crystal, system, functional, remark, result
elementary step H2* → 2H* on Ru(0001) with a Cl precoverage of 6.9 × 10¹⁴ atoms/cm², simulation cell of 1.02 nm² in the surface plane, harmonic transition-state theory on optB88-vdW//rev-vdW-DF2, the same calculation in rev-vdW-DF2 missed its lab check on clean surfaces' barriers; any barrier to entering the layer is left out, decadic logarithm of the reactive sticking coefficient at 300 °C in the absence of blocking by the layer -3.0
"AlCl3* → AlCl2* + Cl*, Al/Ni-terminated NiAl(110), 3.0 Me-amd nm⁻² precoverage", "1.64 nm² cell, Me-amd: N,N'-dimethylacetamidinate", harmonic transition-state theory on rev-vdW-DF2, "this method missed its lab check on clean surfaces' barriers; any barrier to entering the layer is left out; may be too fast, as any rise to the separated fragments isn't counted", decadic logarithm of the reactive sticking coefficient at 300 °C in the absence of blocking by the layer 0.0
elementary step HI* → H* + I* on the Si-terminated NbSi2(10-12) surface bearing 5.2 pre-adsorbed I per nm², simulation cell of 1.53 nm² in the surface plane, harmonic transition-state theory on RPBE//rev-vdW-DF2, the surface itself rearranges; any barrier to entering the layer is left out; the saddle is mainly another motion than the bond's breaking, decadic logarithm of the reactive sticking coefficient at 300 °C in the absence of blocking by the layer -4.8
scission of surface-bound HCOOH into surface-bound HCO and OH on Mo(321) predosed with Br to 6.3 atoms/nm², simulation cell of 1.11 nm² in the surface plane, harmonic transition-state theory on optB88-vdW//rev-vdW-DF2, the same calculation in rev-vdW-DF2 missed its lab check on clean surfaces' barriers; any barrier to entering the layer is left out, decadic logarithm of the reactive sticking coefficient at 300 °C in the absence of blocking by the layer -0.1
dissociation of adsorbed N2H4 into 2 adsorbed NH2 on Rh(111) at a Cp precoverage of 1.3 nm⁻², simulation cell of 1.57 nm² in the surface plane, harmonic transition-state theory on RPBE//rev-vdW-DF2, any barrier to entering the layer is left out, decadic logarithm of the reactive sticking coefficient at 300 °C in the absence of blocking by the layer -3.6
HCOOH* → COOH* + H* on Ir(111) with 2.5 Me-amd per nm², "1.61 nm² cell, Me-amd: N,N'-dimethylacetamidinate", harmonic transition-state theory on r2SCAN+rVV10//rev-vdW-DF2, the same calculation in rev-vdW-DF2 missed its lab check on clean surfaces' barriers; any barrier to entering the layer is left out, decadic logarithm of the reactive sticking coefficient at 300 °C in the absence of blocking by the layer -0.8
reaction Ni(CH2CHCH2)(Cp)* → Ni(CH2CHCH2)* + (Cp)* on Ni/Si-terminated NiSi(111) precovered with 7.8 Ni per nm², simulation cell of 1.16 nm² in the surface plane, harmonic transition-state theory on RPBE//rev-vdW-DF2, "only an estimate, as no saddle converged; may be too fast, as any rise to the separated fragments isn't counted", log10 of the reactive uptake coefficient per gas-surface collision at T = 300 °C 0.0
reaction Al(CH3)2Cl* → Al(CH3)2* + Cl* on Al/Ir-terminated IrAl(110) precovered with 7.8 Cl per nm², simulation cell of 1.02 nm² in the surface plane, harmonic transition-state theory on RPBE//rev-vdW-DF2, "the layer rearranges into a higher form than its reference, and a lower one may exist; no saddle was found on the path; may be too fast, as any rise to the separated fragments isn't counted", decadic logarithm of the reactive sticking coefficient at 300 °C in the absence of blocking by the layer -40.8